Simulation summary

La₁₀In₃Te₃ (P-62m, no. 189) / r²SCAN / lanthanum 5d occupation number per atom: 2.2 / barycentre of the filled part of the La 5d band referenced to the Fermi energy: -1.47 eV / lanthanum 4f occupation number per atom: 0.1 / barycentre of the filled part of the La 4f band referenced to the Fermi energy: -1.20 eV / indium 5s occupation number per atom: 1.2 / barycentre of the filled part of the In 5s band referenced to the Fermi energy: -5.14 eV
Rb₂Cu₂TiS₄ (P4₂/mcm, no. 132) / r²SCAN / band gap pressure coefficient: -10.1 meV/GPa / calculated bandgap volume deformation potential α_V: 0.37 eV / calculated change in the smallest direct energy gap per unit volumetric strain: 1.19 eV / bulk modulus −V(∂P/∂V): 36.3 GPa
CaFeSi₃ (I4mm, no. 107) / r²SCAN / ρλ product along the least favorable axis: 34.7 ×10⁻¹⁶ Ω m²
Rh₂Sn₃S₃ (R-3, no. 148) / r²SCAN / formation energy relative to the convex hull: 0.0 meV per atom / cohesive energy per atom: 4.33 eV atom⁻¹ / volumetric mass density: 6.55 g cm⁻³ / spin-orbit-corrected formation energy per atom: -0.633 eV atom⁻¹
CaFePuO₆ (P-31c, no. 163) / r²SCAN+U / electric field gradient V_zz at Ca: -0.72 ×10²¹ V/m² / EFG asymmetry (Ca): 0.00 / magnitude of e²qQ/h at the Ca site: 0.714 MHz / highest Ca NQR frequency: 0.153 MHz / electric field gradient V_zz at Fe: 2.16 ×10²¹ V/m² / EFG asymmetry (Fe): 0.00
CaGaSi (I4₁md, no. 109) / r²SCAN / wavelength of the dip in R(λ): 620 nm / reflectivity at the dip wavelength: 37 %
L12 YPt₃ / r²SCAN (remark: metallic, and in good metals electrons carry most of the heat) / electronic thermal conductivity from the Wiedemann–Franz law at 300 K: 51 W/m·K / bulk modulus divided by modulus of rigidity: 2.46 / longitudinal sound velocity: 4.20 km s⁻¹ / transverse speed of sound: 2.16 km s⁻¹ / Debye-averaged speed of sound: 2.41 km s⁻¹ / Debye temperature θ_D: 279 K / glass limit of κ_lat: 0.71 W/m·K
C₁₈H₁₃Cl₂N₃OS (P-1, no. 2) / r²SCAN+rVV10 / formation energy relative to the convex hull: 333 meV per atom / cohesive energy per atom: 5.07 eV atom⁻¹ / volumetric mass density: 1.63 g cm⁻³